Compound & Space group & System & Theory & Remark & Average Fermi velocity [×10⁵ m/s] \\
\hline
pyrite-type PtBi2 & Pa-3 & r2SCAN structure & HSE06 & without dispersion, so weakly bound layers or chains may lie too far apart & 7.34 \\
monoclinic Sn$_8$Ba$_3$Li$_4$ & C2/m, No. 12 & structure optimized with r2SCAN, axes chosen so that a > c > b & r²SCAN & - & 4.70 \\
α-V$_2$C & - & after r2SCAN structural relaxation, unit cell with a < c < b & HSE06 & - & 3.40 \\
Pt7Cu & Fm-3m & r2SCAN structure & r2SCAN with spin–orbit coupling & - & 4.63 \\
cubic MgSr & Pm-3m, No. 221 & cell and coordinates from the r²SCAN meta-GGA & r2SCAN with spin–orbit coupling & - & 6.47 \\
La2CCl & R-3m & r2SCAN structure & LAK & - & 5.39 \\
SrZn2Ge2 & I4/mmm & r2SCAN structure & r2SCAN with spin–orbit coupling & - & 8.16 \\
hexagonal ReTiSi & P-62m, No. 189 & cell and coordinates from the r²SCAN meta-GGA & LAK & - & 3.96 \\
cubic SnAgLi$_2$ & F-43m, No. 216 & cell and coordinates from the r²SCAN meta-GGA & LAK & - & 11.0 \\
orthorhombic Zn$_4$Pt$_4$La$_3$ & Immm, No. 71 & r²SCAN geometry, a < b < c setting & r²SCAN & - & 4.92 \\
tetragonal LiGe & I4$_1$/a, No. 88 & cell and coordinates from the r²SCAN meta-GGA & r2SCAN with spin–orbit coupling & its Fermi surface is small, so slight doping could change this greatly & 4.25 \\
tetragonal Ta$_3$Ca$_2$Li$_2$O$_{10}$ & I4/mmm, No. 139 & cell and coordinates from the r²SCAN meta-GGA & LAK & - & 5.74 \\
Cs & P63/mmc & r2SCAN structure & PBEsol & - & 5.65 \\
trigonal CuNiSb$_2$ & P-3m1, No. 164 & cell and coordinates from the r²SCAN meta-GGA & r2SCAN with spin–orbit coupling & - & 8.97 \\
cubic perovskite BaNbO3 & Pm-3m & r2SCAN structure & r2SCAN with spin–orbit coupling & - & 6.76 \\
Hf2GaSb3 & P-4m2 & r2SCAN structure & HSE06 & - & 8.15 \\
hexagonal Cu$_2$MgLa & P6$_3$/mmc, No. 194 & cell and coordinates from the r²SCAN meta-GGA & r2SCAN with spin–orbit coupling & - & 4.96 \\
PdSn & Pnma & r2SCAN structure, axes b < a < c & HSE06 & - & 11.0 \\
orthorhombic Pd$_2$Ca$_2$Ge & Fdd2, No. 43 & structure optimized with r2SCAN, axes chosen so that b > a > c & PBEsol & - & 3.92 \\
BaAg & Pnma & r2SCAN structure, axes b < c < a & LAK & - & 3.80 \\
trigonal Cu$_4$NaS$_4$ & P-3m1, No. 164 & cell and coordinates from the r²SCAN meta-GGA & PBEsol & - & 4.62 \\
D019 CdMg$_3$ & - & cell and coordinates from the r²SCAN meta-GGA & r2SCAN with spin–orbit coupling & - & 10.4 \\
Ca5Ag3 & I4/mcm & r2SCAN structure & r2SCAN with spin–orbit coupling & - & 4.52 \\
tetragonal V$_2$HfH$_4$ & I4$_1$/a, No. 88 & cell and coordinates from the r²SCAN meta-GGA & r²SCAN & - & 2.89 \\
orthorhombic NiYGe$_2$ & Cmcm, No. 63 & after r2SCAN structural relaxation, unit cell with a < c < b & HSE06 & - & 7.66 \\
B2 RuAl & Pm-3m & r2SCAN structure & PBEsol & - & 6.96 \\
orthorhombic Ga$_2$NiSc & Cmcm, No. 63 & after r2SCAN structural relaxation, unit cell with a < c < b & LAK & - & 5.64 \\
tetragonal Co$_2$YB$_2$ & I4/mmm, No. 139 & cell and coordinates from the r²SCAN meta-GGA & r2SCAN with spin–orbit coupling & - & 5.49 \\
cubic Ru$_2$Mg$_3$ & P4$_1$32, No. 213 & cell and coordinates from the r²SCAN meta-GGA & LAK & - & 3.11 \\
NaSnS2 & R-3m & r2SCAN structure & PBEsol & the lattice has imaginary phonons at 295 K in one or more functionals & 4.06 \\
skutterudite Ru$_4$LaP$_{12}$ & - & cell and coordinates from the r²SCAN meta-GGA & LAK & - & 2.55 \\
monoclinic Nb$_2$Se$_3$ & P2$_1$/m, No. 11 & at the r2SCAN equilibrium geometry, lattice constants ordered b < a < c & LAK & - & 3.12 \\